First-principles data

## Cu-substituted Mo3Si(110) (Si-terminated, one Si → Cu, site depth 3.2 Å)
rev-vdW-DF2 results
remark: this method missed its lab check on pure metals
substitution energy of Cu for Si relative to bulk Cu and bulk Si: 1.38 eV

## Ge_Co defect 4.3 Å beneath the Co/Si-terminated (100) surface of CoSi
BEEF-vdW on rescaled rev-vdW-DF2 geometries results
remark: the same calculation in rev-vdW-DF2 missed its lab check on pure metals; the clean slab may be magnetic
E_sub (Ge from Ge(s), Co to FM Co(s)): 3.55 eV

## Ni-substituted IrSi(011) (Si-terminated, one Si → Ni, site depth 4.5 Å), b < a < c setting
BEEF-vdW on rescaled rev-vdW-DF2 geometries results
remark: the same calculation in rev-vdW-DF2 missed its lab check on pure metals
ΔE_subst with ferromagnetic Ni(s) as source and Si(s) as sink: 2.63 eV

## Mo-substituted RhAl(110) (one Al replaced in the terminating Al/Rh plane)
r2SCAN+rVV10 on rescaled rev-vdW-DF2 geometries results
remark: the same calculation in rev-vdW-DF2 missed its lab check on pure metals
substitution energy of Mo for Al relative to bulk Mo and bulk Al: 3.07 eV
E_seg (vs. equivalent site 4.3 Å deep, negative when this site is preferred): -0.66 eV

## Cu in place of one Ru atom 3.0 Å below the Ru(10-10) surface
r2SCAN+rVV10 on rescaled rev-vdW-DF2 geometries results
remark: the same calculation in rev-vdW-DF2 missed its lab check on pure metals
substitution energy of Cu for Ru relative to bulk Cu and bulk Ru: 0.98 eV
E_seg (vs. equivalent site 4.6 Å deep, negative when this site is preferred): 0.13 eV

## substitutional Hf impurity at a lattice site 2.1 Å beneath the (110) surface of Mo
r2SCAN+rVV10 on rescaled rev-vdW-DF2 geometries results
remark: the same calculation in rev-vdW-DF2 missed its lab check on pure metals
substitution energy of Hf for Mo relative to bulk Hf and bulk Mo: -0.44 eV
E_seg (vs. equivalent site 4.4 Å deep, negative when this site is preferred): 0.08 eV

## single substitutional Ga impurity in the surface plane of Cu(111)
RPBE on rescaled rev-vdW-DF2 geometries results
remark: the same calculation in rev-vdW-DF2 missed its lab check on pure metals
energy change on replacing one copper atom with gallium drawn from gaseous GaH3 less 3/2 H2, the removed atom going to solid copper: -1.85 eV
E_seg (vs. equivalent site 4.1 Å deep, negative when this site is preferred): -0.34 eV

## O-substituted NiSi2(111) (Si-terminated, one Si → O, site depth 3.0 Å), O shifts off the site during geometry optimization
r2SCAN+rVV10 on rescaled rev-vdW-DF2 geometries results
remark: the same calculation in rev-vdW-DF2 missed its lab check on pure metals
formation energy of substitutional O on the Si site relative to H2O(g) − H2(g) and Si(s): 1.72 eV
E_seg (vs. equivalent site 4.6 Å deep, negative when this site is preferred): -0.01 eV

## H_Ni defect 1.7 Å beneath the Ni/Si-terminated (111) surface of NiSi, axes b < a < c, H sits at the side of the vacancy, whose formation is included
BEEF-vdW on rescaled rev-vdW-DF2 geometries results
remark: the same calculation in rev-vdW-DF2 missed its lab check on pure metals
substitution energy (H taken from gaseous ½ H2, Ni returned to ferromagnetic solid Ni): 1.98 eV
E_seg (vs. equivalent site 4.0 Å deep, negative when this site is preferred): -0.63 eV

## single Zn-for-Ni substitution 4.2 Å under the mixed Al–Ni termination of NiAl(110)
r2SCAN+rVV10 on rescaled rev-vdW-DF2 geometries results
remark: the same calculation in rev-vdW-DF2 missed its lab check on pure metals
E_sub (Zn from Zn(s), Ni to FM Ni(s)): 1.49 eV

## C in place of one Ti atom 1.0 Å below the Si-terminated C49-TiSi2(021) surface, axes a < c < b, C relaxes off the site
rev-vdW-DF2 results
remark: this method missed its lab check on pure metals; the real surface would probably be partly covered by its own adatoms; metastable, as a structure with a displaced host atom lies lower
substitutional incorporation energy (C supplied by gaseous CH4 minus 2 H2, displaced Ti going to crystalline Ti): 4.61 eV
E_seg (vs. equivalent site 4.5 Å deep, negative when this site is preferred): -0.90 eV

## substitutional Mg on the Ni site 3.8 Å below the Ni-terminated δ-Ni2Si(100) surface, b < a < c setting
BEEF-vdW on rescaled rev-vdW-DF2 geometries results
remark: the same calculation in rev-vdW-DF2 missed its lab check on pure metals; the clean slab may be magnetic
E_sub (Mg from Mg(s), Ni to FM Ni(s)): 1.49 eV

## substitutional Ru at the Mo site 5.0 Å below the Si-terminated (112) surface of tetragonal MoSi2
RPBE on rescaled rev-vdW-DF2 geometries results
remark: the same calculation in rev-vdW-DF2 missed its lab check on pure metals
substitution energy of Ru for Mo relative to bulk Ru and bulk Mo: 0.04 eV

## W substituting for one Al atom at a depth of 4.7 Å in Al-terminated θ-CuAl2(001)
BEEF-vdW on rescaled rev-vdW-DF2 geometries results
remark: the same calculation in rev-vdW-DF2 missed its lab check on pure metals
substitution energy of W for Al relative to bulk W and bulk Al: 1.19 eV

## Ge in place of one Pd atom 3.9 Å below the Pd(100) surface
RPBE on rescaled rev-vdW-DF2 geometries results
remark: the same calculation in rev-vdW-DF2 missed its lab check on pure metals
substitution energy of Ge for Pd relative to bulk Ge and bulk Pd: -1.64 eV

## substitutional P at the W site 1.2 Å below the Si-terminated (112) surface of tetragonal WSi2, P shifts off the site during geometry optimization
RPBE on rescaled rev-vdW-DF2 geometries results
remark: the same calculation in rev-vdW-DF2 missed its lab check on pure metals
energy change on replacing one tungsten atom with phosphorus drawn from gaseous PH3 less 3/2 H2, the removed atom going to solid tungsten: 1.90 eV
E_seg (vs. equivalent site 5.1 Å deep, negative when this site is preferred): -2.15 eV